Task: estimate the DFT (PBEsol) result for AuKGe2 (P4/mmm) (remark: doubtful: the gap is so narrow that the bands may be inverted).
Answer: electron band mass 0.42 m0

Q: What does r2SCAN+D3(BJ) give for Cu2BrI (P42cm) (remark: doubtful)?
A: The electron band mass is 0.45 m0.

Q: What does WC give for Cs3ClBr2 (P-3m1)?
A: The electron band mass is 0.38 m0.

Q: What does r2SCAN meta-GGA give for InCs3P2 (Ibam)?
A: The electron band mass is 0.24 m0.

Q: What does r2SCAN meta-GGA give for SnBi2PbO6 (R3) (remark: doubtful)?
A: The electron band mass is 0.87 m0.

Task: estimate the HISS+SOC result for CuHg2GaSe3S (Cm).
Answer: electron band mass 0.10 m0

Q: What does LAK give for GaBNP (P3m1) (-3.6% biaxial strain in the (0001) plane)?
A: The electron band mass is 0.25 m0.

Q: What does r2SCAN meta-GGA give for Nb2Mg3O8 (C2/m)?
A: The electron band mass is 2.48 m0.

Task: estimate the DFT (PBEsol) result for Ti2Rh2SbAs (P-4m2) (remark: doubtful).
Answer: electron band mass 0.62 m0

Task: estimate the r2SCAN meta-GGA result for Pb5S4Te (P3m1).
Answer: electron band mass 0.77 m0

Q: What does vdW-DF3-opt2 give for Ag2BeGeO4 (I-4)?
A: The electron band mass is 0.28 m0.

Task: estimate the WC result for InScO3 (R3c).
Answer: electron band mass 0.39 m0

Q: What does MS0 give for LiK2OCl (P4/mmm)?
A: The electron band mass is 0.48 m0.

Task: estimate the r2SCAN meta-GGA result for RbCs3O4 (C2).
Answer: electron band mass 1.20 m0

Q: What does vdW-DF-C09 give for SnPt2Ti2Si (P-4m2) (remark: doubtful)?
A: The electron band mass is 0.59 m0.

Q: What does vdW-DF give for KCsH2 (R3m)?
A: The electron band mass is 0.47 m0.

Task: estimate the PBEsol+D3(BJ) result for HgCsBrCl2 (P21/m).
Answer: electron band mass 0.67 m0

Q: What does optB86b-vdW give for SnCdPb3Te5 (R3m) (remark: doubtful: the gap is so narrow that the bands may be inverted)?
A: The electron band mass is 0.12 m0.

Task: estimate the r2SCAN meta-GGA result for Cd3SeSTe (C2221).
Answer: electron band mass 0.10 m0

Q: What does LAK give for Ag2CdO4 (I41/a)?
A: The electron band mass is 2.25 m0.

Q: What does DFT (PBEsol) give for InRbBr3 (Imm2)?
A: The electron band mass is 1.09 m0.

Q: What does r2SCAN meta-GGA give for Sn2CdBeAs4 (I-42m) (remark: doubtful)?
A: The electron band mass is 0.04 m0.

Q: What does sX-LDA give for HfSn2SiO6 (R3)?
A: The electron band mass is 0.92 m0.

Task: estimate the mTASK result for PbHf2SiO8 (Cmm2).
Answer: electron band mass 0.48 m0

Q: What does HLE17 give for Cd2Mg3S2Te3 (R3m)?
A: The electron band mass is 0.31 m0.

Task: estimate the TASK result for Ga3ScZn2O8 (R-3m).
Answer: electron band mass 0.32 m0

Q: What does DFT-LDA give for barium metatantalate (P-31m) (remark: doubtful)?
A: The electron band mass is 2.03 m0.

Q: What does HLE17 give for Hf2CN4 (P-3m1)?
A: The electron band mass is 0.89 m0.

Task: estimate the DFT-LDA result for AgLaSrSe3 (Cmcm).
Answer: electron band mass 1.16 m0

Task: estimate the mBJ result for Cd2AlAsN4 (Pmn21).
Answer: electron band mass 0.26 m0

Task: estimate the HSE06 hybrid DFT result for AuAlSiSe4 (I-4).
Answer: electron band mass 0.19 m0

Task: estimate the HSE06+D3(BJ) result for Sr4Te2BrCl3 (Cm) (remark: doubtful).
Answer: electron band mass 0.48 m0